Q: What does PBE with spin-orbit coupling give for Rh6PbAs4 (P-6m2)?
A: The Fermi-surface-averaged spin splitting (GGA-PBE) is 44 meV.

Task: estimate the r2SCAN result for ThCuAsO (P4/nmm).
Answer: ρ 9.66 g/cm³, energy above the convex hull of competing phases -60 meV/atom, cohesive energy 5.99 eV/atom and total density of states (TDOS) at E_F 0.03 per eV per atom

Task: estimate the r2SCAN result for KNa2Ag2Cl5 (I4/mmm).
Answer: formation energy -1.51 eV/atom

Q: What does r2SCAN+rVV10 give for NHF6 (I-4m2)?
A: The volume is 14.8 Å^3/atom.

Q: What does r2SCAN, of the electrons alone, at long wavelengths give for PdAsP (C2)?
A: The RI is 4.533 and the birefringence is 0.458.

Task: estimate the HSE06 result for barium oxide (BaO) (P63/mmc).
Answer: calculated lowest direct bandgap 3.51 eV, ρ 5.16 g/cm³ and energy above the convex hull of competing phases 14 meV/atom
Experimentally, BaO (Fm-3m) has a density of 5.992 g/cm³. Experimentally, BaO (NaCl type, Fm-3m) has a smallest direct gap of 3.98 eV (single crystal, 2 K, direct gap at X point).

Task: estimate the r2SCAN+rVV10, from the optical spectrum result for Hg3O (P-1).
Answer: ω_p,intra 2.93 eV

Task: estimate the r2SCAN result for lithium stannate (Li2SnO3) (C2/c).
Answer: calculated VBM–CBM gap 3.50 eV

Task: estimate the DD-RSH-CAM with spin-orbit coupling result for LiInS2 (Pna21).
Answer: calculated DD-RSH-CAM minimum direct gap minus fundamental gap 0.00 eV

Task: estimate the perturbation theory (r2SCAN) result for TlScTe2 (R-3m) (temperature: 600, bands: hse06, carriers: electrons, doping: 19).
Answer: electronic relative permittivity ε_el provided to AMSET 11.0

Task: estimate the r2SCAN result for La2BeO4 (Pnma).
Answer: net spin moment 0.00 Bohr magnetons per atom

Task: estimate the r2SCAN+rVV10 result for TlDyP2Se6 (P21).
Answer: formation energy -0.76 eV/atom

Task: estimate the r2SCAN result for KNb2B2O2 (R-3m).
Answer: ρ 5.83 g/cm³, energy above the convex hull of competing phases 127 meV/atom, cohesive energy 6.17 eV/atom and total density of states (TDOS) at E_F 0.14 per eV per atom

Q: What does Boltzmann equation in PET-MAD, on a structure that the potential relaxed and DFT didn't give for Na2Nb2TeS3 (P3m1) (temperature: 300)?
A: The mean phonon thermal conductivity κ_ph at 300 K from the Peierls-Boltzmann equation with a learned interatomic potential is 8.13 W m⁻¹ K⁻¹, the κ_L along the highest-κ_L direction (BTE, MLIP, 300 K) is 11.41 W m⁻¹ K⁻¹, the lattice thermal conductivity along the least conductive direction at 300 K (BTE, machine-learned potential) is 1.58 W m⁻¹ K⁻¹, the max-to-min anisotropy ratio of the phonon thermal conductivity at 300 K from BTE calculations with a machine-learned force field is 7.23, the average lattice thermal conductivity without isotope scattering at 300 K from the Boltzmann transport equation with a machine-learned interatomic potential is 8.25 W m⁻¹ K⁻¹ and the average phonon linewidth as a percentage of frequency at 300 K from a BTE calculation with a machine learning potential (MLP) is 1.0 %.

Task: estimate the r2SCAN+rVV10 result for Zn2PCl (Pna21).
Answer: net spin moment 0.00 Bohr magnetons per atom

Task: estimate the r2SCAN+rVV10 result for α-cadmium orthotellurate.
Answer: formation energy -1.37 eV/atom